Calculated properties

Task: estimate the r2SCAN on r2SCAN+rVV10 geometries result for a surface Co atom (bonded to 9 Co, and to Cl and Ti of the adsorbate; 0.1 Å above the adsorbate-free surface's top heavy atom; one of 2 alike) beside the adsorbed product of the step TiCl3* → TiCl2* + Cl* (earlier: TiCl4 dissociates at its bond to Cl) on adsorbate-free Co(0001) (coverage = 1.19/nm2) (remark: the product may have lower forms).
Answer: initial-state Bader charge of Co (no core hole) 0.08 e, QTAIM charge of Co in the presence of the core hole, including the hole's charge -0.03 e, Co local magnetic moment (spin part, ground state) 1.82 μB and Co local magnetic moment (spin part, with core hole) 0.50 μB

Q: What does r2SCAN+rVV10//rev-vdW-DF2 give for NH2NH/Mo(321) with 1.8 acac nm⁻² preadsorbed (1.67 nm² cell, acac: acetylacetonate) (remark: the same calculation in rev-vdW-DF2 missed its lab check on clean surfaces; the layer has a lower arrangement that the search missed; the clean surface's cell may differ in width)?
A: The adsorption energy difference from the bare surface (positive if weaker) is 0.16 eV.

Task: estimate the r²SCAN result for a regular Si-Si bond with added F near the interface of SiO2 on Si0.5Ge0.5(001) strained to Si (1.6 Å into the Si0.5Ge0.5 from interface 1) (remark: one site in one model; one charge is only metastable; the passivant doesn't stay bonded at the defect; its depth differs with its charge; the same calculation in HSE06 missed its lab check).
Answer: ε(0/-1) − E_VBM, Si0.5Ge0.5 -0.03 eV

Task: estimate the ωB97M-V/SMD//B3LYP-D4 result for aqueous HF + H3O⁺ attack on the Si-H bond of the SiGe model cluster Si(GeH3)3-H (3 additional explicit water molecules, 1 M preassociated etchant, direct pathway without adduct formation) (remark: this method missed its lab check; the change with temperature is unreliable).
Answer: ΔG‡(80 °C, largest rise from reactants or any earlier minimum) 119.1 kJ/mol and lg(k/s⁻¹) per bond from Eyring theory at 80 °C and c(preassociated etchant) = 1 mol/L -4.8

Task: estimate the r2SCAN+rVV10//rev-vdW-DF2 result for CH3OH(ad) → CH3O(ad) + H(ad) on Cp/Rh(211) (Cp precoverage 1.7 × 10¹⁴ cm⁻²) (in-plane cell area 1.78 nm²) (remark: not checked against measurements; the search may have missed a lower arrangement of the layer; the slab's lower magnetic state isn't used).
Answer: energy change of the surface reaction, each species adsorbed on its own -0.71 eV

Task: estimate the HSE06 on r2SCAN geometries result for a Ga atom (bonded to 5 O at 1.87 to 2.01 Å) in amorphous In-Ga-Zn oxide (In:Ga:Zn = 1:4:1) (defect-free, quenched sample 7) (remark: such values missed their lab check; a learned potential made the glass).
Answer: C_Q(⁷¹Ga) 15.5 MHz

Task: estimate the rev-vdW-DF2//r2SCAN+rVV10 result for O3 adsorbed on GaAs(100)-(2×2), ending in As-S pairs (coverage 0.78 per nm², intact) (remark: not checked against measurements; at best metastable, as a reacted form is lower in r2SCAN+rVV10).
Answer: electronic adsorption energy ΔE_ads, exothermic negative -1.32 eV

Task: estimate the PBEsol result for polar orthorhombic (Pca21) HfO2 with Y on 3.12% of the cation sites and F on 1.56% of the anion sites (relaxed lattice parameters and positions (zero stress), one Hf31YO63F SQS, no configurational averaging) (remark: not checked against measurements).
Answer: tr(ε∞)/3 5.08